Computed values

HfO₂-on-silicon system with (001) substrate orientation, Si vacancy (charge 0; 4.6 Å into the Si from the interface; nearest its centre are Si at 0.6 Å, Si at 2.0 Å and Si at 2.3 Å) in a stack by PBEsol on HSE06 geometries (remark: atoms' shifts narrowly missed their lab check; one small model of the interface; atoms move off their sites; the defect has rebonded away from its first site) -> initial-state Si 2p binding-energy shift caused by the defect (one atom 4.0 Å from the defect's centre, the 2nd highest in value of 3 sorts there) -0.11 eV, initial-state Si 2p binding-energy shift caused by the defect (one atom 4.0 Å from the defect's centre, the highest in value of 3 sorts there) 0.16 eV
adsorbed Cl atom on the Si-terminated Mo₃Si(110) surface precovered with 3.7 PF₃/nm², 1.35 nm² surface supercell by rev-vdW-DF2 (remark: this method missed its lab check on clean surfaces) -> adsorption energy (negative if bound) -3.27 eV, change in adsorption energy from the clean surface (positive if weaker) 0.08 eV